SevenNet-l3i5 (machine-learned potential) gives ordered Hg₀.₅Zn₀.₅S₀.₇₅Te₀.₂₅ [R3m, rhombohedral] (remark: without LO-TO splitting) a top zone-centre optical mode of 313 cm-1. PET-OMat-S (machine-learned potential) predicts that Mn₃FeCo₄ [Pmmm, orthorhombic] has a bulk modulus B0 of 156 GPa. DFT (LDA) gives YCo5 [P6/mmm] a total magnetic moment per atom of 1.1 μ_B/atom. Experiment gives it a saturation moment per atom of 1.37 μB (CaCu5 type, 1.4 K). r²SCAN+rVV10 gives GeH4 [C2/c] (remark: doubtful: two programs disagree under rev-vdW-DF2) a unit-cell parameter a of 6.573 Å and a unit-cell edge length b of 7.831 Å. DFT (r2SCAN) predicts that MoCo₂Al [Fm3̄m, cubic] (ferromagnetic alignment) has an average DOS within approximately ±0.4 eV of the Fermi level of 0.466 states/eV per atom, a spin polarization near EF of 92.95 % and a max. atomic spin moment ms of 1.372 μ_B. DFT (r2SCAN) gives Cd3HgS3Se [P4/mmm] a ρ_calc of 6.964 g cm⁻³, a mean nearest-neighbor separation of 2.753 Å, a unit-cell parameter a of 5.557 Å, a lattice parameter c of 5.505 Å and a Hg-site bond length averaged over the 6 nearest neighbours of 2.770 Å. BEEF-vdW predicts that PdNi₃B₂ [Fmm2, orthorhombic] (uniaxial ε_[100] = +2%, ε⊥ = 0) has an average DOS within approximately ±0.2 eV of the Fermi level of 0.586 states/eV per atom, a strain energy Es of 3.543 meV per atom and a uniaxial stress (tension positive) of 5.819 GPa. GLLB-SC predicts that PbZrO₃ [R3̄, rhombohedral] has a computed band gap of 5.1 eV. PBEsol+SOC predicts that D022 VPt₃ (FM) has an average DOS within approximately ±0.4 eV of the Fermi level of 0.955 states/eV per atom, a max. atomic spin moment ms of 0.482 μ_B and a maximum absolute local orbital moment of 0.049 μ_B. When VPt3 (phase not stated) is measured, the ordered moment is 1 μB (for V, 1.7 K, atomically ordered). DFT (r2SCAN) predicts that TiGa₂ [Cmmm, orthorhombic] (-2.4% strain applied along the [010] axis) has an average DOS within approximately ±0.2 eV of the Fermi level of 0.352 states/eV per atom, a strain energy Es of 5.052 meV per atom and a uniaxial stress (tension positive) of -4.096 GPa. hybrid DFT (HSE06) gives CuInSi2O6 [R3] (+0.5% biaxial strain in the (0001) plane) an atomic volume of 10 Å³/atom. DFT (r2SCAN) predicts that Sr₂IrH₅ [I4mm, tetragonal] has a hole effective mass (harmonic mean over directions) of 1.122 m_0, an isotropic shear modulus μ (Hill approximation) of 30.57 GPa, a Hill-averaged Young's modulus of 75.35 GPa, an elastic stiffness constant C11 of 80.81 GPa and an elastic stiffness constant C12 of 33.54 GPa. MACE-MPA-0 (machine-learned potential) predicts that Y9In3O2 [P-3m1] has an elastic stiffness constant C44 of 33.59 GPa, a ν (Hill average) of 0.255, a longitudinal sound velocity vl (polycrystalline) of 4.450 km/s, an aggregate shear-wave velocity VS of 2.552 km/s and a θD from elastic constants of 290.2 K. hybrid DFT (HSE06) predicts that Sn₃Mg₂Se₂Te₃ [Immm, orthorhombic] (under biaxial strain of +0.75% in the (001) plane) has an atomic volume of 28 Å³/atom. hybrid DFT (HSE06) predicts that ordered Ta₀.₁₂₅Nb₀.₈₇₅ [I4/mmm, tetragonal] has an E_form of 0.0 eV per atom. MACE-MPA-0 (machine-learned potential) gives Nb₅MoCo₄ [P4/mmm, tetragonal] an E_form of 0.0 eV per atom. r²SCAN-L predicts that CrB [Cmcm] has a computed band gap of 0.0 eV. In the lab, CrB (Cmcm) shows a band gap of 0 eV (orthorhombic, Bf type, metallic, no gap). DFT (PBEsol) gives Zr5Sb4 [P63/mcm] (-3% biaxial strain in the (11-20) plane, other dimensions held) an average DOS within approximately ±0.4 eV of the Fermi level of 0.560 states/eV per atom, a strain energy Es of 35.92 meV per atom and a ⟨σ∥⟩ (tension positive) of -9.623 GPa. PBEsol+DMFT gives KCr₂F₇ [Cmmm, orthorhombic] (constrained to the KTi₂F₇ lattice) a long-time d-shell moment in the paramagnet (maximum over sites) of 2.938 μ_B and a maximum instantaneous local moment of a d shell of 3.013 μ_B. DFT (LDA) predicts that Cs2Cd2PBi [P4mm] has an elastic stiffness constant C33 of 41.37 GPa, an elastic stiffness constant C44 of 10.17 GPa, a ν (Hill average) of 0.273, a longitudinal sound velocity vl (polycrystalline) of 2.745 km/s, an aggregate shear-wave velocity VS of 1.534 km/s and a θD from elastic constants of 162.5 K. PBEsol0 predicts that ordered MgAl₁.₅Ga₀.₅Te₄ [C2, monoclinic] has a computed lowest direct band-gap energy E_dir of 3.283 eV. DFT (r2SCAN) predicts that Pt₂Pd₈MgInGe₂ [I4/mmm, tetragonal] (+3.6% (001) biaxial strain, out-of-plane dimension fixed) has an average DOS within approximately ±0.4 eV of the Fermi level of 0.574 states/eV per atom, a strain energy Es of 40.10 meV per atom and a ⟨σ∥⟩ (tension positive) of 10.25 GPa. r²SCAN+rVV10 predicts that CoAu5 [P4/mmm] (+1.5% biaxial strain in the (001) plane) (remark: doubtful: the run may have ended in a false, metastable or unconverged electronic or spin state) has an average DOS within approximately ±0.2 eV of the Fermi level of 0.677 states/eV per atom, a spin polarization near EF of -61.19 %, a max. atomic spin moment ms of 2.076 μ_B, a strain energy Es of 28.79 meV per atom and a ⟨σ∥⟩ (tension positive) of 1.185 GPa. MACE-MPA-0 (machine-learned potential) gives Mn2SnAl [P4/mmm] (remark: without LO-TO splitting) a top zone-centre optical mode of 250 cm-1.